According to GGA-PBEsol, the band of the rock of SiH3 bonded to Ge (2 modes per cell) at the reacting site after the step SiH4(g) → SiH3* + H* (at two bonded surface atoms (bare Ge and bare Ge)) on otherwise H-covered Si(110) (1.3 nm² cell) (remark: the product may have lower forms) has a harmonic wavenumber (intensity-weighted mean) of 482 cm-1.